Computed values

formula & case & method & remark & result \\
\hline
Cr(CO)6/α-cristobalite SiO2(101), surface groups: 2.4 OSiMe3 nm⁻² + 2.4 OH nm⁻² & non-dissociative adsorption, θ = 0.61 nm⁻² & r2SCAN+rVV10 & not checked against measurements; one of several forms of this termination & binding energy to the surface (negative if bound) -0.47 eV \\
cod adsorbed on Rh(211) & cod: 1,5-cyclooctadiene & optB88-vdW//rev-vdW-DF2 & the same calculation in rev-vdW-DF2 missed its lab check & ΔE_ads (negative for stable adsorption) -2.69 eV; energy of formation from CH4(g) and H2(g) 5.43 eV \\
clean α-MoO3(010) with an adsorbed H atom & θ = 0.77 nm⁻² & RPBE-D3//r2SCAN+rVV10 & not checked against measurements & binding energy to the surface (negative if bound) -2.80 eV; E_ads (vs. ½ H2) -0.51 eV \\
chd adsorbed on Mo/N-terminated β-Mo2N(001) & chd: 1,3-cyclohexadiene & rev-vdW-DF2 & this method missed its lab check & ΔE_ads (negative for stable adsorption) -2.74 eV; energy of formation from CH4(g) and H2(g) 3.81 eV \\
CH3C(O)CHO/Cu(111) adsorption system & - & RPBE//rev-vdW-DF2 & the same calculation in rev-vdW-DF2 missed its lab check & ΔE_ads (negative for stable adsorption) 0.18 eV; formation energy w.r.t. CH4(g) + H2O(g) + H2(g) 5.52 eV \\
adsorbed HfI4 on the clean (001) surface of C54-TiSi2 & non-dissociative adsorption, θ = 0.64 nm⁻² & rev-vdW-DF2 & not checked against measurements; the thin slab distorts; the surface is metastable, as it has a lower form & binding energy to the surface (negative if bound) -4.68 eV \\
H2 adsorbed on fluorinated rutile TiO2(110) with 5.2 terminal and 5.2 bridging F per nm² & non-dissociative adsorption, θ = 0.87 nm⁻² & HSE06-D3//r2SCAN+rVV10 & not checked against measurements; depends on the slab's thickness; the surface is metastable, as it has a lower form & binding energy to the surface (negative if bound) -0.08 eV \\
Al(NMe2)3 adsorbed on bare W(110) & non-dissociative adsorption, θ = 0.88 nm⁻² & vdW-DF2 & the same calculation in r2SCAN+rVV10 missed its lab check; counts from the monomer, though the vapour can be largely dimers & binding energy to the surface (negative if bound) -1.95 eV \\
adsorbed H2Se on clean TiN(100) & non-dissociative adsorption, θ = 0.86 nm⁻² & vdW-DF2 & the same calculation in r2SCAN+rVV10 missed its lab check & binding energy to the surface (negative if bound) -0.43 eV \\
ZnMe2 adsorbed on bare amorphous InGaZnO4 & coverage 0.86 per nm², intact & HSE06-D3//r2SCAN+rVV10 & not checked against measurements; one small patch, and a learned potential made the glass; at best metastable, as a reacted form is lower in r2SCAN+rVV10 & binding energy to the surface (negative if bound) -1.27 eV \\
CH4 on a suspended single layer of MoS2 & non-dissociative adsorption, θ = 0.72 nm⁻² & RPBE-D3//r2SCAN+rVV10 & not checked against measurements & binding energy to the surface (negative if bound) -0.15 eV \\
CH2CCH2 adsorbed on the Al/Ir-terminated IrAl(110) surface & - & RPBE//rev-vdW-DF2 & the same calculation in rev-vdW-DF2 missed its lab check & ΔE_ads (negative for stable adsorption) -0.81 eV; energy of formation from CH4(g) and H2(g) 4.03 eV \\
SiH3N(CH3)2* on mixed Ru/Si-terminated RuSi(110) (CsCl structure) & - & RPBE//rev-vdW-DF2 & the same calculation in rev-vdW-DF2 missed its lab check & ΔE_ads (negative for stable adsorption) -0.89 eV; E_f (vs. CH4(g), NH3(g), SiH4(g), H2(g)) 1.25 eV \\
RuO4 adsorbate on the Al termination of RuAl(100) with an existing CH3CH(CH2)CH3 adlayer (2.8 CH3CH(CH2)CH3 nm⁻²) & 1.07 nm² surface supercell & RPBE//rev-vdW-DF2 & the same calculation in rev-vdW-DF2 missed its lab check on clean surfaces; the surface itself rearranges; the layer rearranges into a higher form than its reference, and a lower one may exist & ΔE_ads (negative for stable adsorption) -5.23 eV; weakening of adsorption relative to the clean surface (positive if weaker) 1.01 eV \\
CH3(ad) on an Ir(111) slab preloaded with 1.9 C5H4Et groups per nm² & 1.61 nm² surface supercell & RPBE//rev-vdW-DF2 & the same calculation in rev-vdW-DF2 missed its lab check on clean surfaces & ΔE_ads (negative for stable adsorption) -1.83 eV \\
hydroxylated bixbyite Y2O3(111) (3.1 bridging OH per nm²) with adsorbed TiCl4 & non-dissociative adsorption, θ = 0.52 nm⁻² & RPA+rSE@PBEsol//r2SCAN+rVV10 & not checked against measurements; at best metastable, as a reacted form is lower in r2SCAN+rVV10 & binding energy to the surface (negative if bound) -3.20 eV \\
CH3CH2CH2CH3/Pt(111) adsorption system & - & optB88-vdW//rev-vdW-DF2 & the same calculation in rev-vdW-DF2 missed its lab check & ΔE_ads (negative for stable adsorption) -0.66 eV; energy of formation from CH4(g) and H2(g) 1.30 eV \\
SiMe4 adsorbed on fluorinated monoclinic HfO2(-111), with 18.3 F per nm² & non-dissociative adsorption, θ = 0.76 nm⁻² & rev-vdW-DF2//r2SCAN+rVV10 & not checked against measurements; the surface is metastable, as it has a lower form; a bond of the surface opens & binding energy to the surface (negative if bound) -0.31 eV \\
H2S/bixbyite-In2O3(111) (clean surface) & non-dissociative adsorption, θ = 0.56 nm⁻² & rev-vdW-DF2//r2SCAN+rVV10 & not checked against measurements; at best metastable, as a reacted form is lower in r2SCAN+rVV10 & binding energy to the surface (negative if bound) -0.60 eV \\
GaMe3 adsorbed on bare GaN(10-10) & coverage 1.01 per nm², intact & HSE06-D3//r2SCAN+rVV10 & not checked against measurements; at best metastable, as a reacted form is lower in r2SCAN+rVV10 & binding energy to the surface (negative if bound) -1.79 eV \\
adsorbed SiBrI3 on Si-terminated NbSi2(10-12) & - & optB88-vdW//rev-vdW-DF2 & the same calculation in rev-vdW-DF2 missed its lab check & ΔE_ads (negative for stable adsorption) -0.93 eV; E_f (vs. HBr(g), SiH4(g), HI(g), H2(g)) -3.75 eV \\
Ti(NEt2)4 adsorbed on hydroxylated α-Al2O3(0001), with 15.3 bridging OH per nm² & non-dissociative adsorption, θ = 0.73 nm⁻² & rev-vdW-DF2//r2SCAN+rVV10 & not checked against measurements & binding energy to the surface (negative if bound) -1.00 eV \\
NH3 on θ = 0.25 ML O (hcp hollows, 2×2) on Ru(0001) & non-dissociative adsorption, θ = 0.99 nm⁻² & vdW-DF2 & not checked against measurements & binding energy to the surface (negative if bound) -1.20 eV \\
SiClF3 on Si-terminated tetragonal WSi2(112) & - & r2SCAN+rVV10//rev-vdW-DF2 & the same calculation in rev-vdW-DF2 missed its lab check & ΔE_ads (negative for stable adsorption) -0.31 eV; E_f (vs. HF(g), SiH4(g), HCl(g), H2(g)) -5.29 eV \\
MeNH2 adsorbed on bare cubic TaN(100), distorted & non-dissociative adsorption, θ = 0.65 nm⁻² & vdW-DF2 & the same calculation in r2SCAN+rVV10 missed its lab check; the thin slab distorts; the surface is metastable, as it has a lower form & binding energy to the surface (negative if bound) -1.29 eV \\
NO on Ni-terminated δ-Ni2Si(100), indexed with b < a < c & - & rev-vdW-DF2 & this method missed its lab check & ΔE_ads (negative for stable adsorption) -2.17 eV; formation energy w.r.t. NH3(g) + H2O(g) + H2(g) 2.05 eV \\
HfI4 adsorption on OH- and H-covered Si(100)-2×1, one OH and one H per dimer, all OH on the same side of the row & non-dissociative adsorption, θ = 0.85 nm⁻² & ωB97M-V//r2SCAN+rVV10 & not checked against measurements & binding energy to the surface (negative if bound) -1.32 eV \\
InMe3 adsorbed on AlN(0001), with NH2 on three in four of the top Al atoms and NH3 on the rest & non-dissociative adsorption, θ = 1.00 nm⁻² & r2SCAN+rVV10 & not checked against measurements; the slab has an unscreened polarization field & binding energy to the surface (negative if bound) -0.90 eV \\
atomic Cl adsorbed on Mo/Si-terminated tetragonal MoSi2(110) & - & RPBE//rev-vdW-DF2 & the same calculation in rev-vdW-DF2 missed its lab check & ΔE_ads (negative for stable adsorption) -3.26 eV; energy of formation from HCl(g) and H2(g) -1.06 eV \\
MeSO3H adsorbed on bare Co(0001) & non-dissociative adsorption, θ = 1.19 nm⁻² & rev-vdW-DF2 & the same calculation in r2SCAN+rVV10 missed its lab check; at best metastable, as a reacted form is lower in r2SCAN+rVV10 & binding energy to the surface (negative if bound) -0.69 eV \\
AlMe2Cl adsorbed on Ge(100)-(2×1), with one OH and one H on each dimer, and every OH on the same side of the row & non-dissociative adsorption, θ = 0.78 nm⁻² & rev-vdW-DF2//r2SCAN+rVV10 & not checked against measurements; counts from the monomer, though the vapour can be largely dimers & binding energy to the surface (negative if bound) -1.76 eV \\
SiH3(NMe2) adsorbed on hydroxylated wurtzite ZnO(0001), with 5.6 bridging OH per nm² & coverage 0.92 per nm², intact & HSE06-D3//r2SCAN+rVV10 & not checked against measurements; the slab has an unscreened polarization field; a bond of the surface opens & binding energy to the surface (negative if bound) -1.91 eV \\